B1 Li1 O8 S2 (Pc)
functional: DFT (r2SCAN)
K/G: 1.74
longitudinal sound velocity vL: 5.12 km s⁻¹
vt: 2.92 km s⁻¹
average speed of sound: 3.25 km s⁻¹
θ_Debye: 414 K
κ_min: 1.1 W m⁻¹ K⁻¹